Computed values

formula, system, method, remark, ΔE_FS vs. neutral site + H2(g) [eV]
O vacancy close to the o-Hf0.5Zr0.5O2(100)/a-Al2O3 heterointerface, "0.7 Å into the amorphous Al2O3 from interface 1, total charge 0, reaction: the O vacancy + H2 → 2 H on its cations", HSE06, one path at one site in one model; may include a change elsewhere in the stack; not checked against measurements, -1.25
O vacancy in the near-interface region of amorphous Al2O3 on (001)-oriented bixbyite In2O3, "5.1 Å into the amorphous Al2O3 from interface 2, total charge 0, reaction: the O vacancy + H2 → 2 H on its cations", r2SCAN, one path at one site in one model; not checked against measurements, -1.09
oxygen vacancy near the a-HfO2/a-InGaZn4O7 interface, "2.7 Å into the amorphous InGaZn4O7 from interface 1, total charge 0, reaction: the O vacancy + H2 → 2 H on its cations", r2SCAN+rVV10, one path at one site in one model; may include a change elsewhere in the stack; not checked against measurements, 0.57
regular Al-O bond near the interface of amorphous Al2O3 on β-Ga2O3(-201), "1.7 Å into the amorphous Al2O3 from interface 1, total charge 0, reaction: among the atoms of Al-O + H2, a step that breaks Al-O and forms Al-H", RPBE, one path at one site in one model; an end point may not be fully relaxed; not checked against measurements, 2.80